ScFe4Sn (F-43m); r²SCAN; sizes of spin moments (with spin-orbit coupling, Sc): 0.47 μB; sizes of spin moments (with spin-orbit coupling, Fe): 2.80 μB; net spin moment (with spin-orbit coupling): 10.13 μB per formula unit
NiAl2Se4 (R-3m, no. 166); r2SCAN+rVV10; field gradient Vzz (Ni): 1.15 ×10²¹ V/m²; field gradient's asymmetry (Ni): 0.10; quadrupole coupling size (Ni): 4.52 MHz; highest NQR line (Ni): 2.26 MHz; field gradient Vzz (Al): -2.32 ×10²¹ V/m²; field gradient's asymmetry (Al): 0.02